## interstitial O<sub>2</sub> molecule in amorphous In-Ga-Zn oxide (In:Ga:Zn = 1:3:6), at a site beside a void where it rests at charge 0 as a triplet O2 molecule, with O bonded to no metal, and O bonded to Zn at 2.43 Å
HISS results
remark: a learned potential made the glass; not checked against measurements, and a related check on crystals missed; one site in one model
(0/2-) charge transition level below the CBM: 0.84 eV
(0/1-) charge transition level below the CBM: 0.92 eV
(1-/2-) charge transition level below the CBM: 0.76 eV

## surface-bound CH<sub>3</sub>O on the (211) facet of iridium, 1.09 nm² cell
RPBE//rev-vdW-DF2 results
remark: the surface itself rearranges
average formation energy ΔE<sub>form</sub> per adsorbed species at 12.8 adsorbates/nm², with gaseous CH<sub>4</sub>, H<sub>2</sub>O and H<sub>2</sub> as references: 2.69 eV

## 3C-silicon carbide, F atom occupying a C lattice site, 3C polytype, charge +2, spin 1/2, about C3v symmetry, nucleus: C with 4 Si at 1.88 to 1.89 Å, 3.57 Å from the atom with the most spin, mean of 3 alike
r2SCAN on HSE06 geometries results
remark: probably depends on the cell's size
integrated spin magnetization in the atom's Voronoi volume: 0.002 electrons

## the reaction Al(N(CH3)2)* → Al* + N(CH3)2* on Mo(111)
harmonic transition-state theory on rev-vdW-DF2 results
remark: this method missed its lab check on barriers
log10 of the forward rate coefficient in s⁻¹ at 200 °C: 9.3
log10 of the forward rate coefficient in s⁻¹ at 300 °C: 10.0
log10 of the forward rate coefficient in s⁻¹ at 400 °C: 10.5
log10 k<sub>b</sub> (s⁻¹ per site, unit coverages) at 300 °C: 9.0

## hcp Ti(0001) interlayer of 2 atomic planes between fcc Cu(111) leads, listed from the bottom up, matched at 4:3:4 surface cells, strained by up to 0.4%, each crystal's close-packed rows turned from the last one's by 30° then 30°, the two leads twinned
r2SCAN results
remark: this method missed its lab check; an idealized interface; a lower structure may exist
thermodynamic work of adhesion, Ti/upper Cu interface: 3.30 J/m²

## amorphous SiO<sub>2</sub> film surface with an areal OH density of 4.1/nm², reaction C2H6ClOSi* + H* → C2H7ClOSi at a full inhibitor layer of dichlorodimethylsilane (bound by SiMe2Cl2 + H* → SiC2H6Cl* + HCl; 2.8 per nm²), 1.45 nm² cell
transition-state theory on ωB97M-V//r2SCAN+rVV10 results
remark: r2SCAN+rVV10 missed its lab check on layers' densities and losses; one patch of a glass that a learned potential made; the slab has a lower form
k<sub>B</sub> T² d ln k<sub>fwd</sub>/dT at 250 °C: 1.90 eV
log10 of the forward reaction rate constant in s⁻¹, T = 250 °C: -5.7
log10 of the backward rate constant (s⁻¹) at 250 °C: 11.0
Arrhenius activation energy for desorption of the gaseous product at 250 °C: 0.60 eV
log10 of the desorption rate constant of the gaseous product in s⁻¹ at 250 °C: 11.6

## a-InGaZnO<sub>4</sub> model prepared by cooling at 270 K/ps, O atom (bonded to 2 In and 1 Ga; 2.07 Å from the defect) at interstitial H (charge +1; as a hydroxyl; nearest metals In at 2.7 Å, Zn at 2.8 Å, In at 2.8 Å, In at 3.1 Å and In at 3.1 Å)
HSE06 on r2SCAN geometries results
remark: such values missed their lab check; a learned potential made the glass; includes a lasting rearrangement of the glass
C_Q (e²qQ/h) of ¹⁷O: 3.89 MHz

## In-adatom-stabilized clean InN(0001)-(2×2) surface, reaction H2O(g) → OH* + H* (dissociative adsorption; OH goes to the In rest atom and H to the In adatom) at an adatom and the nearest rest atom (bare In and bare In), 1.30 nm² cell
RPBE//r2SCAN+rVV10 results
remark: not checked against measurements; its electronic state is in doubt
precursor-state adsorption energy before reaction (negative = bound): -0.45 eV
reaction energy relative to the separated reactants: -1.08 eV

## F_O in amorphous In-Ga oxide (In:Ga = 1:2)
DD-PBE0 results
remark: a learned potential made the glass; not checked against measurements; some sites trap no further electrons; some of its traps are shallow in r2SCAN, and may ionise in a larger cell
site-to-site standard deviation of the +1/-1 thermodynamic transition level: 0.33 eV

## B19 MoRh in Pmma, r2SCAN structure, axes b < a < c
HSE06 results
remark: the lattice has imaginary phonons at 295 K in one or more functionals
⟨v<sub>F</sub>⟩: 7.47 ×10⁵ m/s

## the reaction CH3C(C)CHC(C)C* → CH3C(C)CHCC* + C* on Ru(0001)
harmonic transition-state theory on optB88-vdW//rev-vdW-DF2 results
remark: the same calculation in rev-vdW-DF2 missed its lab check on barriers
log10 of the forward rate coefficient in s⁻¹ at 200 °C: 4.4
log10 of the forward rate coefficient in s⁻¹ at 300 °C: 6.0
log10 of the forward rate coefficient in s⁻¹ at 400 °C: 7.2
log10 k<sub>b</sub> (s⁻¹ per site, unit coverages) at 300 °C: 2.9

## amorphous Al<sub>2</sub>O<sub>3</sub> film surface with an areal OH density of 7.2/nm², tricarbonyl(trimethylenemethane)ruthenium adsorbed on a full inhibitor layer of aniline (bound by aniline + OH* → C6H6N* + H2O; 4.5 per nm²), 1.11 nm² cell
ωB97M-V//r2SCAN+rVV10 results
remark: not checked against measurements; one patch of a glass that a learned potential made; the slab has a lower form
molecular ΔE<sub>ads</sub> (negative for binding): -0.53 eV

## monoclinic hafnia in P2<sub>1</sub>/c, #14, Au atom occupying a Hf lattice site, with the pure elements as reservoirs
rev-vdW-DF2 with HSE06 band edges results
remark: not checked against measurements
defect formation energy E^f for a mid-gap Fermi level: 11.10 eV
lowest-formation-energy charge state at midgap: -1 e

## gas-phase dissociative electron attachment e⁻ + WOCl4(NHMe2) → WOCl4⁻ + HNMe2
PBE0-D3(BJ)//ωB97X-D3(BJ) results
remark: not checked against measurements
thermochemical threshold at 0 K: -2.54 eV

## RuAl(110) (clean surface), C atom (in C8H24N4Ta; bonded to 3 H and N; one of 8 alike) of reacted Ta(NMe2)5 (split into C8H24N4Ta (on Al and Ru), C2H5N (on Al and Ru) and H (on Ru)), coverage 1.00 per nm²
PBEsol ΔSCF on r2SCAN+rVV10 geometries results
remark: its lab check passed, but had no case like this; other products may be lower
C 1s binding energy (referenced to the Fermi level, calibrated to one measured line): 285.43 eV

## MoOI(a) → MoI(a) + O(a) on the Si-terminated (110) face of Mo<sub>3</sub>Si
harmonic transition-state theory on rev-vdW-DF2 results
remark: this method missed its lab check on barriers
log10 of the forward rate coefficient in s⁻¹ at 200 °C: 2.3
log10 of the forward rate coefficient in s⁻¹ at 300 °C: 4.2
log10 of the forward rate coefficient in s⁻¹ at 400 °C: 5.5
log10 k<sub>b</sub> (s⁻¹ per site, unit coverages) at 300 °C: 8.2

## N vacancy with added H near the interface of pseudomorphic Al0.25Ga0.75N on GaN(0001), 1.6 Å into the GaN from interface 1, the Ga face, (0001), of GaN against Al0.25Ga0.75N
HSE06 results
remark: one site in one model; shallow levels aren't counted; the passivant doesn't stay bonded at the defect
stable charge state at the VBM of GaN: 2 e
stable charge q at the GaN conduction-band edge Fermi level position: 0.00 e

## gas-phase reaction Ga(nPr)Cl2 → GaCl2 + nPr
CCSD(T)//PBE0-D3(BJ) results
remark: not checked against measurements
ΔH<sub>diss</sub>(298 K) of the bond: 310.6 kJ/mol

## gas-phase dissociation Co(allyl)(CO)2⁺ → Co(CO)2⁺ + allyl
ωB97M-V//ωB97X-D3(BJ) results
remark: not checked against measurements; the double hybrid and the other functionals disagree
E<sub>diss</sub> at 0 K: 2.46 eV

## Pca2₁ Hf<sub>0.5</sub>Zr<sub>0.5</sub>O<sub>2</sub> with an uncompensated oxygen-vacancy concentration of 1.56% of the O sublattice, (001) film at +2% biaxial strain, one quasi-random Hf16Zr16O63 cell, single domain, axis 1 the long one and 3 along the polarization as counted from fluorite
LDA results
remark: not checked against measurements
piezoelectric coefficient e<sub>33</sub>: -2.36 C/m2
piezoelectric coefficient e<sub>31</sub>: -2.06 C/m2
piezoelectric coefficient e<sub>32</sub>: -1.72 C/m2
piezoelectric coefficient e<sub>15</sub>: -0.40 C/m2
piezoelectric coefficient e<sub>24</sub>: 0.58 C/m2

## ferroelectric LiTaO3 in R3c, Ru on Li's site
DD-RSH-CAM results
FWHM at 300 K of the luminescence from electron capture by a centre of charge +3: 0.71 eV

## breakup of the free negative ion SbBr<sub>2</sub>(NH<sub>2</sub>)⁻ into SbBr(NH<sub>2</sub>) and Br⁻ fragments
ωB97M-V//ωB97X-D3(BJ) results
remark: not checked against measurements
E<sub>diss</sub> at 0 K: 1.38 eV

## bare Cu(111), Cl atom (bonded to Si, and to Cu of the surface) of intact adsorbed SiMe3Cl, coverage 1.14 per nm²
r2SCAN ΔSCF on r2SCAN+rVV10 geometries results
remark: not checked against measurements
initial-state part of the Cl 2p3/2 shift (relative to Cl bonded to Si in gaseous SiMe3Cl, after adding the adsorbate-free surface's work function): 1.47 eV

## gaseous IrCl4, name: iridium tetrachloride
B2GP-PLYP-D3(BJ)//ωB97X-D3(BJ) results
doublet–quartet electronic energy gap (E<sub>D</sub> − E<sub>Q</sub>): 0.19 eV

## gas-phase ion-pair formation e⁻ + Hmmp → mmp⁺ (rearranged) + H⁻ + e⁻, parent molecule: 1-methoxy-2-methyl-2-propanol, mmp: 1-methoxy-2-methyl-2-propoxyl radical
r2SCAN-D4//ωB97X-D3(BJ) results
remark: not checked against measurements
thermochemical threshold at 0 K: 9.15 eV

## oxygen vacancy (V_O) in amorphous indium gallium zinc oxide with In:Ga:Zn = 10:1:1, mean over 3 sites with 3 In around the O site
HSE06 results
remark: a learned potential made the glass; not checked against measurements
E<sub>a</sub>,min (single vacancy hop, q = +2): 0.54 eV

## gas-phase reaction Zr(MeCp)2Me(OMe) → Zr(MeCp)2(OMe) + Me
PBE0-D3(BJ) results
R(Zr-C_LG) in the reactant, LG = leaving group: 2.281 Å
overall Wiberg-Mayer bond order between the leaving ligand and the rest of the complex: 0.82
relaxed bond stiffness (inverse compliance) of the bond being cleaved: 157 N/m
net Bader charge on the leaving group in the reactant: -0.54 e
electronic dissociation energy with fragments kept at their geometries in the reactant: 315 kJ/mol

## Au_4 on unpassivated Si(100) p(2×2) (buckled-dimer reconstruction), lowest form found, unreacted with the surface
r2SCAN+rVV10 results
remark: this method missed its lab check; rests on an intact structure that is metastable against reacting with the surface
E/atom above the bulk metal: 0.09 eV
E<sub>bind</sub> per atom, free-atom reference (positive = stable): 3.73 eV
fragmentation energy, N → 2 + 2 atoms, both fragments adsorbed: -0.34 eV

## gas-phase dissociative electron attachment e⁻ + Ge(OH)(dmap) → Ge(dmap)⁻ (rearranged) + OH, dmap: 1-dimethylamino-2-propoxo
B2GP-PLYP-D3(BJ)//ωB97X-D3(BJ) results
remark: not checked against measurements
thermochemical threshold at 0 K: 4.46 eV

## a-In-Ga-O (cation ratio In:Ga = 2:1), In atom (bonded to 6 O at 2.05 to 2.59 Å), defect-free, quenched sample 2
LAK on r2SCAN geometries results
remark: such values missed their lab check, which had only other elements; a learned potential made the glass
¹¹⁵In nuclear quadrupole coupling constant (C_Q): -192 MHz

## Al (aluminum) in Fm-3m, #225, (111) cleavage through a layer of substitutional Nb on Al sites, 3.63 Nb per nm² or 1 per 4 primitive cells of the plane, neutral cell, cut between atomic planes 2.30 Å apart
r2SCAN results
tensile stress across the cleavage plane when rigidly opened by 2.2 Å: 2.91 GPa

## SiHCl<sub>2</sub>_ads on rhodium (111)
rev-vdW-DF2 results
q<sub>ads</sub> (Bader): 0.25 e
adsorbate-induced work function change, one adsorbate per 1.01 nm²: -0.30 eV
highest-frequency harmonic mode of the adsorbate: 2126 cm⁻¹